Calculated properties

Calculations on HfZrPd$_{3}$ intermetallic (space group C2/m) with r²SCAN yield a reflection dip wavelength λ$_{dip}$ of 500 nm and a reflectivity at the dip of 38 %. With r²SCAN, we obtain for Nd3Pt2 (space group R-3) a reflection dip wavelength λ$_{dip}$ of 410 nm and a reflectivity at the dip of 37 %. With r²SCAN, we obtain for Ag$_{2}$Au$_{5}$Zn intermetallic (space group I4/mmm) a reflection dip wavelength λ$_{dip}$ of 440 nm and a reflectivity at the dip of 42 %. Calculations on hafnium zinc silicide (Hf$_{2}$ZnSi$_{2}$) (space group C2/m) with r²SCAN yield a reflection dip wavelength λ$_{dip}$ of 390 nm and a reflectivity at the dip of 46 %. With r²SCAN, we obtain for Sc$_{4}$OsHg$_{3}$ intermetallic (space group P4/mmm) a reflection dip wavelength λ$_{dip}$ of 410 nm and a reflectivity at the dip of 42 %. Calculations on YScIr intermetallic (space group C2/m) with r²SCAN yield a reflection dip wavelength λ$_{dip}$ of 520 nm and a reflectivity at the dip of 36 %. Calculations on nickel copper carbide (Ni$_{3}$CuC) (space group Pm-3m) with r²SCAN yield a reflection dip wavelength λ$_{dip}$ of 410 nm and a reflectivity at the dip of 29 %. Calculations on Ta$_{2}$MnFeIr$_{2}$Zn$_{2}$ (space group P-4m2) with r²SCAN yield a reflection dip wavelength λ$_{dip}$ of 510 nm and a reflectivity at the dip of 47 %. With r²SCAN, we obtain for Zr$_{2}$MoNi intermetallic (space group P4/mmm) a reflection dip wavelength λ$_{dip}$ of 460 nm and a reflectivity at the dip of 50 %. With r²SCAN, we obtain for Sr$_{2}$Ag$_{3}$ZnSn$_{4}$ intermetallic (space group P-4m2) a reflection dip wavelength λ$_{dip}$ of 610 nm and a reflectivity at the dip of 42 %. Calculations on YNiZnGa$_{2}$ intermetallic (space group I-4m2) with r²SCAN yield a reflection dip wavelength λ$_{dip}$ of 570 nm and a reflectivity at the dip of 38 %. With r²SCAN, we obtain for ZrRu$_{5}$Ga$_{4}$ intermetallic (space group P4/mmm) a reflection dip wavelength λ$_{dip}$ of 720 nm and a reflectivity at the dip of 37 %.